First-principles data

| crystal | symmetry | case | theory | result |
|---|---|---|---|---|
| CsCl-type nickel monoaluminide | - | uniaxial strain ε = -2% along [110] | WC | density of states N(E) averaged over approximately E_F ± 0.2 eV 0.420 states/eV per atom; average electron speed at the Fermi level 6.948 10⁵ m/s |
| Au2AgSn | P-6m2 | +1% biaxial strain in the (0001) plane | PET-OMAD-S (machine-learned potential) | mean atomic volume 21.4 Å^3/atom |